DFT results

| Crystal | Symmetry | System | Method | Remark | Result |
|---|---|---|---|---|---|
| MnPt7Si2 (100) | I4/mmm, #139 | film thickness 5.9 Å | HSE06 | not the ground state | work function φ 5.12 eV |
| ordered Sr0.5Ca1.5Zn | P4mm, #99 | - | PBEsol | - | bulk modulus B 25 GPa |
| Ni4InSn6 (001) | I-42m, #121 | film thickness 9.4 Å | r2SCAN | - | computed energy gap 0.00 eV |
| SrMnRhGe2 | I-4m2, #119 | - | PBEsol | - | cell parameter a 4.108 Å; lattice constant c 10.84 Å; crystal density 7.095 g/cm3; average nearest-neighbor distance ⟨d_NN⟩ 2.599 Å; shortest nearest-neighbor distance 2.444 Å |
| Ca2Pd2Cu | - | (100) slab, film thickness ~7 Å, plane indexed on the ordered lattice, Mg replacing the outermost Ca atoms | r2SCAN | - | electronic density of states near the Fermi level (within about 0.2 eV) 0.389 states/eV per atom |
| Sr2SbBr (101) | I41/amd, #141 | film thickness 11.6 Å | HSE12 | - | computed energy gap 1.96 eV |
| InAlBSb3 | Imm2, #44 | neutral point defect Sb_{Al}, periodic cell with 30 atoms | r2SCAN | - | electronic density of states near the Fermi level (within about 0.4 eV) 0.224 states/eV per atom |
| WMo2CrN4 | P3m1, #156 | point defect Ti_{Cr} (site 2 of 2), 25% Ti substitution | HSE06 | - | electronic density of states near the Fermi level (within about 0.4 eV) 0.322 states/eV per atom |
| ordered Hf0.5Ti0.5Ga | P4/mmm, #123 | point defect W_{Hf}, 1 in every 8 substituted | r2SCAN+SOC | - | electronic density of states near the Fermi level (within about 0.4 eV) 0.571 states/eV per atom |
| BaCaCdPAs (100) | Cmc21, #36 | film thickness 6.5 Å | r2SCAN | - | surface energy 0.91 J/m² |
| ordered Sn0.5Ge0.5Se2 | P21/m, #11 | - | HSE06+D3 | - | computed energy gap 0.87 eV |
| Au4AgCu2 | Pbam, #55 | neutral point defect Cu_{Ag}, periodic cell with 28 atoms | r2SCAN | - | electronic density of states near the Fermi level (within about 0.4 eV) 0.288 states/eV per atom |
| BaCaPt | P4/nmm | (100) surface, 11.8 Å film | PBEsol | - | surface energy 0.48 J/m² |
| V2MoMn | Fm-3m | - | HSE12s | - | electronic density of states near the Fermi level (within about 0.4 eV) 0.600 states/eV per atom |
| In4PAs2Sb | I-4 | C substituting for As (site 2 of 2), 1 in 8 | HSE06 | - | computed widest band gap in the vicinity of the Fermi level 0.344 eV; computed E_gap (HOMO-LUMO) 0.000 eV |
| ordered Sc2In0.5Al0.5 | P-6m2, #187 | - | r2SCAN | - | electronic density of states near the Fermi level (within about 0.2 eV) 1.258 states/eV per atom |
| RhCo2Ni (11-20) | P3m1, #156 | film thickness 3.8 Å | r2SCAN | - | magnetic moment 1.44 μ_B/atom |
| BaCu2Al (10-10) | R-3m, #166 | film thickness 6.2 Å | LDA | - | work function φ 2.84 eV |
| WGe2 (001) | Pnma, #62 | film thickness 8.5 Å | PBEsol | - | electronic density of states near the Fermi level (within about 0.2 eV) 0.488 states/eV per atom |
| Ba4SnGeP4 | P21 | - | r2SCAN | - | E_f -1.02 eV atom⁻¹ |
| KAgCl3 | C2/c, #15 | - | BEEF-vdW | doubtful: it relaxed to a cell whose proportions differ from the given one's by over 8% | bulk modulus B 14 GPa |
| Sr2GeO4 (110) | P21/m, #11 | film thickness 7.9 Å | BEEF-vdW | - | E_vac − E_VBM 4.31 eV |
| ScFe2GeC | Cmcm, #63 | - | SevenNet-l3i5 (machine-learned potential) | - | θ_D from the mean sound velocity 394.4 K |
| Ba2Pd4SbBi3 | C222, #21 | point defect Pb_{Bi} (4-fold site), 1 in every 9 substituted | r2SCAN+SOC | doubtful: it includes the strain energy of another functional's geometry | ΔE_sub 0.05 eV |